DFT results

compound  space group  case  theory  remark  surface energy [J/m²]
O₆PtSrW (11-20)  P312  film thickness 7.9 Å  HSE06  doubtful: a missing or small moment may come from starting with too little spin, or none  1.21